Computed values

monoclinic BC35N2 (No. 8) by r2SCAN+rVV10 → maximum magnetic moment on an individual atom 0.10 μB, magnetisation μ0M 0.01 T, magnitude of the spin polarisation P at the Fermi energy 21 %, energetic preference for ferromagnetism over the lowest-lying alternative ordering 33 meV per magnetic atom